YAgTe2 [P-421m] / a fit to the RPA's screening (on r²SCAN's bands) / screening parameter μ: 1.23 Å⁻¹
tetragonal Ir2Au4Be2Al [I4/mmm, no. 139] / r²SCAN / compression modulus: 186 GPa